Calculated properties

At the B3LYP level, In7Ga24AsO48 in Cm shows an E_form of -1.81 eV atom⁻¹.
At the r2SCAN meta-GGA level, TbSe2 in P4/nmm, No. 129 shows an E_form of -1.82 eV atom⁻¹.
At the r²SCAN+rVV10 level, Tb2PdGe2 in C2/m, No. 12 shows an E_form of -1.04 eV atom⁻¹.
According to r2SCAN meta-GGA, NiRh3 in I4/mmm, No. 139 has an E_form of 0.02 eV atom⁻¹.